DFT results

Crystal  Space group  Theory  Mean distance between the cadmium site and the 5 closest atoms [Å]
PdCdP4  No. 7  GGA-PBEsol  2.639